crystal & system & theory & remark & shortest bond from adsorbate O to surface Ti [Å] \\
\hline
O₃ on O-terminated TiN(111), with 1 ML O in the next-layer N sites and 1/3 of the O atoms capped by H & molecular adsorption, coverage 1.08 nm⁻² & vdW-DF2 & an idealized termination; at best metastable, as a reacted form is lower in r2SCAN+rVV10; a bond of the surface opens & 1.95 \\